First-principles data

Crystal & Symmetry & Case & Functional & Remark & Formation energy [eV per atom] \\
\hline
CaGePd & No. 14 & - & AM05 & doubtful: it includes the strain energy of another functional's geometry & -0.8 \\
CdO$_{6}$Zn$_{5}$ & No. 156 & - & DFT (r2SCAN) & - & -1.6 \\
BaF$_{2}$Mg & No. 166 & - & MS2 & doubtful: it includes the strain energy of another functional's geometry & -2.6 \\
F$_{5}$GaSn & No. 15 & - & DFT (PBEsol) & - & -2.5 \\
Ag$_{3}$Al$_{2}$InSe$_{6}$ & No. 122 & - & DFT (PBEsol) & - & -0.5 \\
BiMn$_{2}$Sb & No. 166 & - & DFT (PBEsol) & - & 0.3 \\
MgPt$_{4}$Ta$_{2}$Zn & No. 166 & - & MS-PBEl & doubtful: it includes the strain energy of another functional's geometry & -0.6 \\
MnAu3Ga & P21/m & spins ferromagnetic & hybrid DFT (HSE06) & - & -0.3 \\
NiW & No. 221 & - & DFT-LDA & doubtful: it includes the strain energy of another functional's geometry & 0.3 \\
Ir2CoAl4 & P4/mmm & - & DFT (PBEsol) & - & -0.7 \\
LaSnAgN & Cmcm & - & OFR2 & doubtful: it includes the strain energy of another functional's geometry & -0.3 \\
BrC$_{5}$Cl$_{3}$OS & No. 14 & - & r²SCAN+D3(BJ) & - & -0.2 \\
S$_{4}$SiZr & No. 88 & - & hybrid DFT (HSE06) & - & -1.0 \\
MoNb$_{2}$S$_{8}$Zr & No. 44 & - & rev-vdW-DF2 & - & -1.2 \\
Mg$_{3}$SeTe$_{2}$ & No. 119 & - & DFT-LDA & - & -1.0 \\
Al$_{2}$As$_{2}$Ga$_{3}$InSb$_{4}$ & No. 1 & P1-ordered, unlike-pair fraction 43% & DFT (r2SCAN) & - & -0.3 \\
LaLu$_{3}$O$_{9}$Y$_{2}$ & No. 8 & - & DFT (r2SCAN) & - & -3.8 \\
SrAgO2 & P4/mmm & - & RPA@r²SCAN & - & -1.6 \\
AsBaPd$_{2}$Sb & No. 139 & - & DFT (r2SCAN) & - & -0.9 \\
MgHgZn2Te4 & Ama2 & - & PET-OMAD-S+D3(BJ) (machine-learned potential) & - & -0.3 \\
AuIn$_{3}$Pd & No. 10 & - & MACE-MPA-0 (machine-learned potential) & - & -0.3 \\
Au$_{2}$MnPd$_{9}$ & No. 123 & - & revTPSS & - & -0.1 \\
Sr2Ti2As2OF2 & I4/mmm & - & DFT (r2SCAN) & - & -2.6 \\
LiF5 & I41/amd & - & DFT (PBEsol) & - & -0.8 \\